Calculated properties

- Ag₂Co₇Ru₃ [P3m1, No. 156]: PET-OMat-S (machine-learned potential) shear modulus (Hill average) 81.65 GPa, Young's modulus (Hill average) 210.2 GPa, elastic constant C11 313.7 GPa, elastic constant C12 121.2 GPa, elastic constant C13 84.23 GPa, elastic constant C33 283.3 GPa
- Ba₂CoN₂Ni [Pmmm, No. 47]: HSE06 (remark: doubtful) energy of formation -0.49 eV per atom
- PdNiSn4 [P4/mmm], +2.25% uniaxial strain along [001]: HSE06 density of states within about 0.2 eV of the Fermi level 0.308 states/eV per atom
- CoGa₂MgRh₄ [P4/mmm, No. 123], +3.6% shear, axes [001] and [110]: MACE-MPA-0 (machine-learned potential) energy relative to the unstrained cell 5.717 meV/atom, shear stress 3.647 GPa
- HfInSc₂ [P4/mmm, No. 123]: MS0 calculated band gap 0.00 eV
- CdMg₂Ni [Fm-3m, No. 225], cell parameters taken from Mg₂NiCu: PBEsol net moment 0.00 μB per atom
- Ag₇AuIn₂Sb [Cm, No. 8]: rMS-RPBEl calculated band gap 0.00 eV
- C₈H₁₀N₂O₃ [Cc, No. 9], pressurized to 2 GPa: HSE06+D3(BJ) calculated smallest direct gap 3.464 eV